{"formula": "strontium magnesium tin oxide Sr23MgSn4O32", "sg": "No. 65", "case": "no spin", "xc": "r2SCANh", "theoretical band gap [eV]": 3.76}
{"formula": "NaCdAsO4", "sg": "Pnma", "xc": "r2SCAN", "theoretical band gap [eV]": 2.92}